Calculated properties

Compound	Symmetry	Case	Theory	Theoretical band gap [eV]	experimental value
LiAg7	Fm-3m	+4.5% shear strain between [001] and [110]	SCAN	0.00	-
Cl4CuSb	P2/m	-	PBE0+D4	2.87	-
AlGa2O6Sc	Cm	-	GW (G₀W₀@PBEsol)	5.18	-
IrCo3Si4	R3	+1% uniaxial strain along [0001]	PBE	0.00	-
La2PbS4	I-42d	(110) biaxial strain, ε_∥ = -2.4%, ε_⊥ = 0	PBE0@PBE	3.85	-
GeO4Si	Cmmm	+2% [100] uniaxial strain	HSE06@PBE	4.53	-
Ba3O9SnTi2	Cmm2	+2.4% [010] uniaxial strain	r2SCAN	2.83	-
4H-zinc selenide	-	-	r2SCAN	1.89	ZnSe (cubic, F-43m): band gap = 2.6 eV
YScGa2O6	P21/c	-	PBEsol	2.27	-
Mg2CdZnS4	I-42m	-	LDA	2.11	-
Hg2SeS	P-4m2	on the lattice of Cd2SeS	LDA (VWN)	0.00	-
quartz (silica)	P3221	-1% [11-20] uniaxial strain	HSE06@PBE	7.69	unstrained SiO2 (quartz, P3121): band gap = 9.0 eV (approximate)
orthorhombic perovskite BTO	-	under biaxial strain of -3% in the (001) plane	optB88-vdW	2.10	unstrained BaTiO3 (tetragonal perovskite): band gap = 3.2 eV (approximate value)
AlLiP2Pb	Pmmm	fixed LiPbAlAs2 cell	PBEsol	0.00	-
Ge2MgO6Zn	R3	-	PBE	1.81	-
Cu4In3O8Sc	C2/m	under biaxial strain of +1.6% in the (001) plane	PBEsol	0.49	-
Se3TeZn4	P-43m	-	PBEsol+D3	1.23	-
MoS3SeW	Cm	under biaxial strain of +3% in the (100) plane	HSE06@PBE	0.72	-
CdO6Sn5	Cm	under an applied pressure of 10 GPa	LDA	0.00	-
rutile germania	-	-1.5% [001] uniaxial strain	HSE06@PBE	3.59	unstrained GeO2 (rutile, P42/mnm): band gap = 4.68 eV
sinoite (disilicon dinitride oxide)	-	under biaxial strain of +2.4% in the (010) plane	PBE+D4	5.29	-
C2CaO6Zn	R-3	-	B3LYP	6.38	-
HfSSe	-	sheet, on the lattice of PtSSe	HSE06	1.24	-
O6Sr2TiZr	I4/m	under biaxial strain of +3% in the (110) plane	PBE	2.47	-